Calculated properties

Within r²SCAN, the PbGe2O6(0 1 2) surface (space group P21212) is found to have an E_surf of 1.17 J m⁻².
LaMgInTe4 (space group I-4) was studied in r2SCAN+rVV10, where its bulk elastic modulus equals 36 GPa.